Calculated properties

Crystal & System & Method & Remark & Result \\
\hline
Si (Fd-3m) with Sn on 1.85% of the Si sites (9.2×10²⁰ cm⁻³) & periodic array of neutral dopants, at the undoped r2SCAN lattice, no spin-orbit coupling & HSE06 on r²SCAN geometries & not checked against measurements & free carriers per dopant in the host bands 0.00; calculated E$_{g}$ (undoped host) 1.149 eV; calculated occupied–unoccupied gap of the doped cell on the sampled k-grid 1.085 eV \\
R3m-structured InGaZnO$_{4}$ with 7.7×10²⁰ Sb atoms per cubic centimeter in place of 6.25% of its In atoms & Ga and Zn on separate crystal planes, periodically arranged neutral dopants, cell fixed to the undoped r2SCAN one, spin-orbit interaction omitted & r²SCAN & not checked against measurements; one dopant per cell can't show mixed charge states & free carriers per dopant in the host bands 0.00 \\
substitutional Ge_(1−x)Si_x (Fd-3m, x = 3.12%, [Si] = 1.4×10²¹ cm⁻³) & periodic arrangement of neutral dopant atoms, undoped bulk r2SCAN cell dimensions, without spin-orbit coupling, E$_{CBM}$ evaluated at L & HSE06 on r²SCAN geometries & not checked against measurements & free carriers per dopant in the host bands 0.00; calculated occupied–unoccupied gap of the doped cell on the sampled k-grid 0.733 eV \\
3C-SiC (space group F-43m) doped with 1.8×10²¹ cm⁻³ Sn occupying 3.7% of the Si sites & periodically repeated neutral dopants, lattice constants fixed at the undoped r2SCAN values, no SOC & LAK on r²SCAN geometries & not checked against measurements & free carriers per dopant in the host bands 0.00 \\
hexagonal SiC (4H, P6₃mc) with 1.0×10²¹ N atoms/cm³ occupying 2.08% of the Si positions & ordered array of neutral impurities on hexagonal (h) sites, 4 nearest-neighbor C, pure host's r2SCAN lattice, local symmetry 3m, spin-orbit coupling neglected & LAK on r²SCAN geometries & not checked against measurements; another form is close in energy, and other methods may prefer it; one dopant per cell can't show mixed charge states & free carriers per dopant in the host bands 0.00 \\
4H-SiC (P63mc) with Bi on 1.56% of the Si sites (7.6×10²⁰ cm⁻³) & periodic array of neutral dopants, site beside 4 C (quasi-cubic), at the undoped r2SCAN lattice, site symmetry 3m, no spin-orbit coupling & HSE06 on r²SCAN geometries & not checked against measurements; another form is close in energy, and other methods may prefer it; one dopant per cell can't show mixed charge states & free carriers per dopant in the host bands 0.00 \\
tin-doped 3C-SiC (F-43m) with [Sn_Si] = 4.5×10²⁰ cm⁻³ (0.926% of that sublattice) & periodically repeated neutral dopants, lattice constants fixed at the undoped r2SCAN values, no SOC & TASK on r²SCAN geometries & not checked against measurements & free carriers per dopant in the host bands 0.00 \\
hexagonal SiC (4H, P6₃mc) with 3.0×10²¹ Sb atoms/cm³ occupying 6.25% of the C positions & ordered array of neutral impurities on hexagonal (h) sites, 4 nearest-neighbor Si, pure host's r2SCAN lattice, local symmetry 3m, spin-orbit coupling neglected & LAK on r²SCAN geometries & not checked against measurements; another form is close in energy, and other methods may prefer it; one dopant per cell can't show mixed charge states & free carriers per dopant in the host bands 0.00 \\
SnO2 (P42/mnm) with S on 2.08% of the O sites (1.1×10²¹ cm⁻³) & periodic array of neutral dopants, at the undoped r2SCAN lattice, site symmetry m, no spin-orbit coupling & TASK on r²SCAN geometries & not checked against measurements; another form is close in energy, and other methods may prefer it & free carriers per dopant in the host bands 0.00 \\
hexagonal SiC (4H, P6₃mc) with 1.3×10²¹ Ge atoms/cm³ occupying 2.78% of the C positions & periodic supercell, dopant charge state q = 0, k site next to 4 Si, undoped r2SCAN cell parameters, site point group 3m, SOC not included & HSE06 on r²SCAN geometries & not checked against measurements; another form is close in energy, and other methods may prefer it & free carriers per dopant in the host bands 0.00; calculated occupied–unoccupied gap of the doped cell on the sampled k-grid 2.414 eV \\
In$_{2}$O$_{3}$ (Ia-3) doped with scandium to 9.5×10²⁰ cm⁻³ (3.12% of the indium sites) & periodically repeated neutral dopants, site with 6 O neighbors and point symmetry 2, r2SCAN lattice constants of the pristine host, no SOC & HSE06 on r²SCAN geometries & not checked against measurements; another form is close in energy, and other methods may prefer it & free carriers per dopant in the host bands 0.00; calculated occupied–unoccupied gap of the doped cell on the sampled k-grid 2.663 eV \\
diamond-structure Si (Fd-3m) in which C replaces 1.56% of the atoms (N_C = 7.7×10²⁰ cm⁻³) & periodically repeated neutral dopants, lattice constants fixed at the undoped r2SCAN values, no SOC & r²SCAN & not checked against measurements & free carriers per dopant in the host bands 0.00 \\